Calculated properties

Within RPA@r2SCAN, Pb2STe (C2/m) (remark: doubtful: differences from other cells or methods may come from unequal k-meshes, smearings or other settings) is found to have a total energy with respect to the I41/amd-ordered phase of -54.62 meV/atom.